We ran r2SCAN+rVV10 on Ti_Zr in free-standing monolayer 1T-ZrSe₂ (remark: a lower bound, as the guest's own compounds aren't counted; not checked against measurements) and found that its formation energy E_f of the neutral defect in the Zr-rich limit, relative to hcp Ti is 0.99 eV and its formation energy E_f of the neutral defect in the Se-rich limit, relative to hcp Ti is -3.50 eV. When t-ZrO₂:Mn (P42/nmc) with 3.12% Mn on the cation sublattice and 1.56% charge-compensating V_O on the O sublattice (cell and ions relaxed to zero stress, single Zr₃₁MnO₆₃ SQS cell) is calculated with DFT (r2SCAN) (remark: the same calculation in r2SCAN+rVV10 missed its lab check), the average clamped static dielectric constant is 55.2, the lowest principal static dielectric constant at constant strain is 19.1, the middle eigenvalue of the static dielectric tensor at fixed strain is 73.0 and the maximum principal value of the clamped static dielectric tensor (constant strain) is 73.5. We ran rev-vdW-DF2 on the band of the C-H stretch of CH2 bonded to C and N (the lower in wavenumber of 2 such; 3 modes per cell) at the reacting site after the step Si-H* + Hf(NEtMe)4 → Si-Hf(NEtMe)3* + HNEtMe on hydrogen-terminated silicon (111) with one hydrogen atom on every surface atom (1.2 nm² supercell) (remark: the product may have lower forms) and found that its harmonic vibrational frequency (intensity-weighted average) is 2863 cm-1. When substrate-free 1L-WSi₂N₄ with one adsorbed O atom is calculated with rev-vdW-DF2 (remark: an unsure charge correction; such values missed their lab check), the (2-/-) charge transition level above the VBM is 1.43 eV, the (2-/-) charge transition level below the CBM is 0.65 eV and the Fermi-level position of the -1/-2 charge-state transition, with the vacuum level as zero is -3.92 eV. When the Σ29 (520)[001] symmetric tilt grain boundary in fcc Ir is calculated with DFT-PBEsol (remark: the same calculation in r2SCAN missed its lab check), the grain-boundary energy, γ_GB is 2.082 J m-2. When β-Si₃N₄(0001) with 6.0 NH₂ and 6.0 NH per nm², after replacing 4.0 NH₂ per nm² by Br (surface unit cell of 1.50 nm²) is calculated with r2SCAN+rVV10 (remark: from a provisional projection), the ⟨ICOHP⟩ of intact Si–N back bonds, before modification, surface Si sites taking up 1 added Br is -8.21 eV and the ICOHP_avg,after of retained Si–N back bonds for surface Si coordinated by 1 added Br is -8.21 eV. When gaseous ScBr (name: scandium monobromide) is calculated with ωB97M-V//ωB97X-D3(BJ) (remark: not checked against measurements), the negative-ion vertical detachment energy is 1.29 eV. We ran r2SCAN-D4//ωB97X-D3(BJ) on the gas-phase dissociation HfMeCl2 → HfMeCl + Cl (remark: not checked against measurements) and found that its bond dissociation energy (BDE) at 0 K is 5.49 eV. We ran r2SCAN-D4/SMD//B3LYP-D4 on the Ge-Ge bond-breaking step in germanium etching by aqueous F⁻ (cluster model GeH(OH)₂-GeH₃) (explicit solvation by 3 further H2O, 1 mol dm⁻³ etchant, by an associative mechanism) (remark: this method missed its lab check; the change with temperature is unreliable; ωB97M-V's barriers for Ge and SiGe are far above those from measured etch rates) and found that its common logarithm of the transition-state theory (TST) rate per bond per second in 1 molar etchant at 80 °C is -4.6. We ran ωB97M-V/C-PCM//B3LYP-D4 on the aqueous oxidation of the Ge-H bond of GeH(SiH3)F-H (a cluster model of SiGe) by HO2⁻ (3 further explicit waters, etchant at 1 mol/L, multistep oxidation) (remark: this method missed its lab check; probably too high, as this functional overestimates saddles with a long O-O bond) and found that its Gibbs free energy change from the separate reactants to transition state 2 (O–H bond formation, Ge–H and O–O bond rupture, H transfer) at 25 °C is 97.6 kJ/mol. We ran ωB97M-V/SMD//B3LYP-D4 on Si-Si oxidation in Si(OH)₃-SiH₃ (Si cluster model) by aqueous H₂O₂ + NH₃ (+3 explicit H2O, [preassociated etchant] = 1 M, stepwise oxidation) (remark: this method missed its lab check; the change with temperature is unreliable) and found that its maximum Gibbs energy rise from the reactants or any minimum to a later transition state at 80 °C is 67.1 kJ/mol and its log10 of the Eyring rate constant per bond (s⁻¹) at 80 °C and 1 M preassociated etchant is 2.9. We ran CCSD(T)//ωB97X-D3(BJ) on CrO₂(OH)₂(g) dissociating to CrO₂(OH)(g) and OH(g) (remark: not checked against measurements; some of this molecule's thresholds have a large triples correction; spin-contaminated) and found that its bond dissociation energy (BDE) at 0 K is 3.83 eV. We ran DFT (r2SCAN) on cleavage fracture on a (111) plane decorated with Ga_Cu substitutional defects in Cu (Fm3̄m) (Ga areal density 4.52 nm⁻², i.e. 1 per 4 in-plane primitive cells, uncharged cell, interlayer spacing 2.06 Å at the cut) and found that its unrelaxed E_sep (opening δ = 0.25 Å) is 0.274 J m-2, its unrelaxed E_sep (opening δ = 0.45 Å) is 0.657 J m-2, its unrelaxed E_sep (opening δ = 0.65 Å) is 1.050 J m-2, its unrelaxed E_sep (opening δ = 0.9 Å) is 1.482 J m-2, its unrelaxed E_sep (opening δ = 1.4 Å) is 2.093 J m-2 and its unrelaxed E_sep (opening δ = 2.2 Å) is 2.559 J m-2. We ran scalar-relativistic r2SCAN on an isolated pair of neutral Na and Ni atoms (lowest electronic state found, the interaction energy over the bare nuclei's repulsion) (remark: not checked against measurements) and found that its ratio of the interatomic potential to the unscreened nuclear Coulomb repulsion at 1 Å is 0.0106, its ratio of the interatomic potential to the unscreened nuclear Coulomb repulsion at 1.1 Å is 0.00703, its ratio of the interatomic potential to the unscreened nuclear Coulomb repulsion at 1.2 Å is 0.00467, its ratio of the interatomic potential to the unscreened nuclear Coulomb repulsion at 1.3 Å is 0.00312, its ratio of the interatomic potential to the unscreened nuclear Coulomb repulsion at 1.4 Å is 0.00210 and its ratio of the interatomic potential to the unscreened nuclear Coulomb repulsion at 1.5 Å is 0.00142. When the half-reaction [As(HPO₄)(OH)₄]⁻(aq) + 2 H⁺(aq) + 2 e⁻ → [As(HPO₄)(OH)₂]⁻(aq) + 2 H₂O (ligand, in any protonation state: phosphate) is calculated with r2SCAN-D4/SMD//B3LYP-D4 with no outer waters (remark: the same calculation in ωB97M-V/SMD missed its lab check; the method's mean absolute error on like measurements is 0.26 V), the standard reduction potential vs. SHE is 0.55 V. We ran ωB97X-D3(BJ) on the reactant complex of the gas-phase ligand exchange Ni(tmeda)Cl2 + AlH(CH3)2 → NiH(tmeda)Cl + Al(CH3)2Cl (triplet; tmeda: tetramethylethylenediamine) and found that its r(Al–Cl) for the bond made in the reaction is 2.38 angstrom and its Al–Cl Mayer BO (bond made in the reaction) is 0.52. We ran ωB97M-V//ωB97X-D3(BJ) on the electron-induced dipolar dissociation of gaseous CoHCl₂ into H⁻ and CoCl₂⁺ (remark: not checked against measurements) and found that its thermochemical reaction threshold ΔE(0 K) is 11.15 eV. We ran r2SCAN+rVV10 on HfBr₄ adsorbed on Co(0001) bearing a monolayer H overlayer in fcc hollows (1.19 intact molecules per nm²) and found that its Bader charge on the adsorbate (net, positive for electron loss) is 0.00 e, its work function change upon adsorption is -0.03 eV and its adsorbate magnetic moment, Hirshfeld spin analysis, magnitude is 0.00 μ_B. We ran hybrid DFT (HSE06) on a Si-on-Hf antisite defect (Si_Hf) in hafnon (HfSiO₄) (charge -1, spin 1/2, about C1 symmetry, nucleus: O with 1 Si at 1.61 Å and 1 Hf at 2.02 Å, 2.52 Å from the atom with the most spin) and found that its net p-electron spin within the atom's projector augmented-wave sphere is 0.020 electrons. When Se-site OH substitutional in a freestanding trigonal-prismatic (2H) MoSe₂ monolayer is calculated with r2SCAN+rVV10 (remark: depends on the cell's size; such values missed their lab check), the (-/0) charge transition level above the VBM is 1.74 eV, the (-/0) charge transition level below the CBM is -0.17 eV and the Fermi-level position of the 0/-1 charge-state transition, with the vacuum level as zero is -3.84 eV. When the dissociation of an isolated CoO(OH)₂ molecule into Co(OH)₂ and O⁻ upon capture of a free electron is calculated with r2SCAN-D4//ωB97X-D3(BJ) (remark: not checked against measurements), the thermochemical reaction threshold ΔE(0 K) is 1.98 eV. We ran B3LYP-D4/C-PCM on the third transition state in the aqueous cleavage of the Si-O bond of Si(OSiH3)F2-OSiH3 (a cluster model of SiO2) by HF (3 further explicit waters, etchant at 1 mol/L, associative path; at this point: Si-O breaks) and found that its Si-O bond distance (bond to the leaving group) is 2.258 angstrom and its magnitude of the imaginary frequency ν‡ is 152 cm-1. When Ir at an interstitial site (Irᵢ) in monoclinic HfO₂ (total magnetic moment 0 μB for q = +3 and 1 μB for q = +2) is calculated with DD-r2SCAN (remark: a lower electronic state was found; the host also self-traps holes; such values missed their lab check), the classical (Franck-Condon) emission energy for radiative hole capture at charge +2 is 0.25 eV and the vertical photoionisation energy for hole release from charge state +3 is 4.89 eV. When interstitial As in α-quartz SiO2 (P3221) is calculated with hybrid DFT (HSE06) (remark: a lower state may be missing; the host's gap may be too narrow; this method missed its lab check), the (3-/2-) charge transition level above the VBM is 7.17 eV and the (3-/2-) charge transition level below the CBM is 0.66 eV. We ran rev-vdW-DF2 on C_S substitutional impurity in unsupported 2D penta-PdS₂ (remark: not checked against measurements) and found that its formation energy when neutral (from graphite and α-S) is 2.49 eV. When the reaction Ti(N(CH3)2)2* → Ti(CH3NCH2)(N(CH3)2)* + H* on Si-terminated TiSi(210) (axes b < c < a) is calculated with rev-vdW-DF2 (remark: the barrier may be too low, as DFT didn't follow the whole path), the C-H bond length in the transition state (breaking bond) is 1.65 angstrom, the imaginary frequency of the transition state (magnitude, rigid slab) is 884 cm-1, the q_Bader(ads) at the TS is -0.18 e and the ZPE(TS) − ZPE(reactant state) is -0.15 eV. We ran scalar-relativistic MP2 on an isolated neutral Ga–Rb atom pair (ΔE = E_pair − ΣE_atom, lowest electronic state identified) (remark: not checked against measurements) and found that its interaction energy at a separation of 2.6 Å is 0.264 eV and its interaction energy at a separation of 2.8 Å is 0.004 eV. We ran PBEsol on rescaled r2SCAN geometries on an isolated [100] nanowire with a diameter of 0.62 nm, made of Mo (Im3̄m) (6-atom repeat unit, axial transport at 300 K) (remark: not checked against measurements; very sensitive to the Fermi level) and found that its ballistic-limit conductance (chemical potential shift Δμ = -0.2 eV) is 7.00 G₀, its ballistic-limit conductance (chemical potential shift Δμ = -0.1 eV) is 7.08 G₀, its ballistic-limit conductance (chemical potential shift Δμ = +0.1 eV) is 3.15 G₀ and its ballistic-limit conductance (chemical potential shift Δμ = +0.2 eV) is 4.17 G₀. We ran DFT (r2SCAN) on near-interfacial nitrogen vacancy in the SiO₂/GaN(11̄00) system (1.8 Å into the GaN from interface 2, at a site bonded to 4 Ga, Fermi level at the VBM of GaN, against N2 molecules) (remark: one site in one model; not checked against measurements) and found that its formation energy of the defect with charge q = +3 is 1.45 eV, its formation energy of the defect with charge q = 0 is 3.52 eV and its formation energy of the defect with charge q = -1 is 6.08 eV. We ran DFT (r2SCAN) on hcp Ru (112̄1)[11̄00] symmetric tilt grain boundary containing Cu (on an Ru site in the boundary plane, one solute per 0.84 nm²) (remark: this method missed its lab check) and found that its energy change on moving the solute from a substitutional site in bulk Ru to the segregation site is -0.48 eV. We ran ωB97M-V//ωB97X-D3(BJ) on gaseous GaMe(CF3) (name: methyl(trifluoromethyl)gallium) and found that its gallium 4p content of the orbital vacated by vertical electron removal is 38 %, its gallium 4s content of the orbital vacated by vertical electron removal is 26 %, its carbon 2p content of the orbital vacated by vertical electron removal is 16 %, its carbon 2s content of the orbital vacated by vertical electron removal is 5 %, its fluorine 2p content of the orbital vacated by vertical electron removal is 4 % and its share of the vertical-ionization hole orbital not accounted for by the isolated atoms' occupied shells is 8 %. When Ga-doped 3C-SiC (F-43m) with 3.12% of the Si sites substituted (1.5×10²¹ cm⁻³) (neutral dopants arranged periodically, fixed undoped r2SCAN cell, without spin-orbit interaction) is calculated with DFT (r2SCAN) (remark: not checked against measurements), the number of mobile holes per impurity atom is 1.